Calculated properties

PET-OMAD-S (machine-learned potential) gives CuZrSiAs (P4/nmm, tetragonal) ((001)-plane biaxial strain: -2%) an energy relative to the unstrained cell of 9.494 meV/atom and a mean in-plane stress, positive in tension of -5.090 GPa.